DFT results

Ge2SbAlS5, sheet, -1.6% biaxial strain in its plane
functional: DFT (PBE)
remark: doubtful
ionization energy: 4.58 eV